Calculated properties

Ag$_{2}$S (space group Cmcm)
functional: DFT (PBE)
lattice parameter a: 4.602 Å
unit-cell parameter b: 7.408 Å
length of lattice vector c: 7.938 Å
volumetric mass density: 6.082 g/cm³
nearest-neighbor distance averaged over all atoms: 2.443 Å
measured: Ag2S (acanthite, III, monoclinic, P21/c): density = 7.248 g/cm³ (298 K, X-ray density)

PdPtSi$_{2}$ (space group Pmn2$_{1}$), +1% biaxial strain in the (010) plane
functional: DFT (r2SCAN)
lattice parameter a: 3.600 Å
unit-cell parameter b: 5.535 Å
length of lattice vector c: 6.075 Å
volumetric mass density: 9.815 g/cm³
nearest-neighbor distance averaged over all atoms: 2.424 Å
distance from palladium to the closest atom in its first coordination shell: 2.412 Å

LiNaNbO$_{6}$Ta (space group C2)
functional: HSE06@PBE
theoretical energy gap: 5.8 eV

BGaP$_{2}$ (space group R3m), +2% biaxial strain in the (0001) plane, other dimensions held
functional: DFT (PBE)
remark: without LO-TO splitting
top zone-centre optical mode: 701 cm^-1

Cd4CuGaO6 (space group P2/m), at 6 GPa
functional: PET-OMat-S (machine-learned potential)
average volume per atom: 12 Å³/atom

O$_{5}$SiZn$_{3}$ (space group P4/nmm), -0.5% biaxial strain in the (001) plane
functional: DFT (PBE)
average volume per atom: 11 Å³/atom

ordered InGa₀.₅Al₀.₅S₃ (space group No. 187), at 1 GPa
functional: PET-OMat-S+D3(BJ) (machine-learned potential)
average volume per atom: 20 Å³/atom

Bi3AlO6 (space group R3)
functional: DFT (PBE)
remark: doubtful
directionally averaged hole effective mass (harmonic mean): 1.826 m_e